LAK on r2SCAN geometries run on amorphous In-Ga-O with In:Ga = 2:1, In atom (bonded to 6 O; 3.77 Å from the defect) at an O vacancy (charge 0; the missing O was bonded to 2 In and 1 Ga; nearest metals Ga at 1.6 Å, In at 2.0 Å, In at 2.6 Å, In at 3.1 Å and In at 3.4 Å) (remark: such values missed their lab check, which had only other elements; a learned potential made the glass) finished: ¹¹⁵In nuclear quadrupole coupling constant (C_Q) = 212 MHz
LAK on r2SCAN geometries run on amorphous In-Ga-Zn oxide (In:Ga:Zn = 10:1:1), In atom (bonded to 6 O; 3.91 Å from the defect) at interstitial H (charge +1; as a hydroxyl; nearest metals Zn at 2.5 Å, In at 2.7 Å, In at 2.8 Å, In at 2.8 Å and In at 3.4 Å) (remark: such values missed their lab check, which had only other elements; a learned potential made the glass) finished: ¹¹⁵In nuclear quadrupole coupling constant (C_Q) = -168 MHz
LAK on r2SCAN geometries run on amorphous In-Zn-O with In:Zn = 5:1, In atom (bonded to 5 O; 2.84 Å from the defect) at interstitial H (charge -1; as H on metal; nearest metals In at 1.8 Å, In at 2.2 Å, In at 2.8 Å, In at 3.0 Å and In at 3.3 Å) (remark: such values missed their lab check, which had only other elements; a learned potential made the glass; the structure isn't a minimum in HSE06; usually not the lowest form at this charge) finished: ¹¹⁵In nuclear quadrupole coupling constant (C_Q) = 266 MHz
HSE06 on r2SCAN geometries run on amorphous 3:2:1 indium-gallium-zinc oxide, In atom (bonded to 6 O; 2.94 Å from the defect) at interstitial H (charge -1; as H on metal; nearest metals Ga at 1.7 Å, Zn at 1.7 Å, Ga at 2.4 Å, In at 2.9 Å and In at 2.9 Å) (remark: such values missed their lab check, which had only other elements; a learned potential made the glass; usually not the lowest form at this charge) finished: ¹¹⁵In nuclear quadrupole coupling constant (C_Q) = 199 MHz
LAK on r2SCAN geometries run on amorphous In2O3, In atom (bonded to 5 O; to 6 O without the defect; 2.17 Å from the defect) at an O vacancy holding one H (charge +1; as H on metal; the missing O was bonded to 3 In; nearest metals In at 2.1 Å, In at 2.2 Å, In at 2.3 Å, In at 3.1 Å and In at 3.2 Å) (remark: such values missed their lab check, which had only other elements; a learned potential made the glass) finished: ¹¹⁵In nuclear quadrupole coupling constant (C_Q) = -237 MHz
LAK on r2SCAN geometries run on amorphous In-Zn oxide (In:Zn = 2:1), In atom (bonded to 5 O; 2.96 Å from the defect) at an O vacancy (charge 0; the missing O was bonded to 3 In and 1 Zn; nearest metals In at 2.0 Å, In at 2.1 Å, In at 2.5 Å, Zn at 2.8 Å and In at 3.0 Å) (remark: such values missed their lab check, which had only other elements; a learned potential made the glass; it may ionize in a larger cell) finished: ¹¹⁵In nuclear quadrupole coupling constant (C_Q) = -210 MHz